compound & symmetry & case & method & remark & quadrupolar coupling constant of ⁹¹Zr [MHz] & site spin magnetisation (Voronoi-cell integration) [electrons] \\
\hline
monoclinic O₂Zr & P2₁/c & sulfur at the oxygen position, charge +3, spin 1/2, on the O site with 3 Zr at a mean 2.09 Å, about C1 symmetry, nucleus: Zr with 6 O at 2.03 to 2.30 Å and 1 S at 2.98 Å, 2.98 Å from the atom with the most spin & r2SCAN on HSE06 geometries & this charge is never the stable one & -61.7 & 0.025 \\